We ran OFR2 on C₅Mo₂NbW₂ in P3m1, No. 156 and found that its formation energy is -0.3 eV per atom.
When GaLuN₅Sc₃ in R3m, No. 160 is calculated with PET-OMat-S (machine-learned potential), the formation energy is -1.6 eV per atom.
When HgS₂Se₂Zn₃ in Cmm2, No. 35 is calculated with r²SCAN, the formation energy is -0.7 eV per atom.
When ClFeNaO₆ in P312, No. 149 is calculated with HSE06, the formation energy is -0.3 eV per atom.
When Al2BiSbTe4 in P2/m is calculated with r²SCAN, the formation energy is -0.1 eV per atom.
When Cs₄H₄SSe₃ in Cm, No. 8 is calculated with GGA-PBEsol, the formation energy is -0.7 eV per atom.
When As₂In₅N₂P in Imm2, No. 44 is calculated with MACE-MPA-0 (machine-learned potential), the formation energy is 0.0 eV per atom.
When Ga₂O₅Pb₂ in Ima2, No. 46 is calculated with TM, the formation energy is -1.5 eV per atom.
We ran PET-OMAD-S (machine-learned potential) on Al₄As₃P in I4̄2m, No. 121 and found that its formation energy is -0.5 eV per atom.
When BaSrZnWO6 in F-43m is calculated with RPA@r²SCAN, the formation energy is -2.7 eV per atom.
We ran SCAN+rVV10 on AgInSnTe₄ in I4̄, No. 82 and found that its formation energy is -0.2 eV per atom.
When CaLa₂NSi in P4/mmm, No. 123 is calculated with r²SCAN, the formation energy is -1.0 eV per atom.
We ran GGA-PBEsol on AsCdClO₂ in P2₁/m, No. 11 and found that its formation energy is -1.2 eV per atom.
When AgLaPt₂Tl₂ in Cccm, No. 66 is calculated with PET-OMAD-S (machine-learned potential), the formation energy is -0.3 eV per atom.
When MoPt₆Ta in P6̄m2, No. 187 is calculated with SevenNet-0 (machine-learned potential), the formation energy is -0.5 eV per atom.
We ran r²SCAN on Al4P2AsSb in P3m1 and found that its formation energy is -0.5 eV per atom.
When AlIn₃P₃Sb in Cm, No. 8 is calculated with LDA (remark: doubtful: it includes the strain energy of another functional's geometry), the formation energy is -0.2 eV per atom.
When Ge₂LaPdSi in I4mm, No. 107 is calculated with LDA, the formation energy is -0.8 eV per atom.
When S₂SeTeZr₂ in P3m1, No. 156 is calculated with rVV10, the formation energy is -1.4 eV per atom.
We ran rVV10 on Ca2PdAuP2 in P-6m2 and found that its formation energy is -0.9 eV per atom.
When NbPd in P4/mmm, No. 123 is calculated with r²SCAN, the formation energy is -0.3 eV per atom.
When CuMoRu in I4mm, No. 107 is calculated with r²SCAN, the formation energy is 0.2 eV per atom.
When InSiTe₃ in P3̄1m, No. 162 is calculated with r²SCAN+rVV10, the formation energy is -0.3 eV per atom.
We ran HSE06 on MgLu2CoO6 in R-3 and found that its formation energy is -2.6 eV per atom.
We ran r²SCAN+D3(BJ)-ATM on Ba2Y2O5 in C2/m (remark: doubtful: it includes the strain energy of another functional's geometry) and found that its formation energy is -3.4 eV per atom.
We ran HSE06 on AgCu₂Pt in Cmmm, No. 65 and found that its formation energy is -0.1 eV per atom.
When Ag₂GaSnSr in Imm2, No. 44 is calculated with optB88-vdW, the formation energy is -0.3 eV per atom.
When CaCdGe in P4/nmm, No. 129 is calculated with HSE06, the formation energy is -0.5 eV per atom.
We ran GGA-PBEsol on Ag₂CsRbTe₂ in P3̄m1, No. 164 and found that its formation energy is -0.6 eV per atom.
We ran HSE06 on CuSn₂Ti₆ in P6̄2m, No. 189 and found that its formation energy is -0.2 eV per atom.
We ran HSE06 on Hf₂S₃Se₃V in R3, No. 146 (remark: doubtful: it includes the strain energy of another functional's geometry) and found that its formation energy is -1.4 eV per atom.
We ran GGA-PBEsol on RbS₂Y in P3̄m1, No. 164 and found that its formation energy is -1.9 eV per atom.